When PtIr (Pmmn) is calculated with BEEF-vdW, the calculated band gap is 0.00 eV.
We ran DFT-HSE06 on Mg3Hg3Se2S4 (Cm) and found that its calculated band gap is 1.84 eV.
When NbZr$_{2}$CN$_{2}$ (I4mm) is calculated with DFT-HSE06, the calculated band gap is 0.00 eV.
When ordered W$_{0.5}$Mo$_{0.5}$Te$_{1.5}$Se$_{0.5}$ (Cm) is calculated with GLLB-SC, the calculated band gap is 0.80 eV.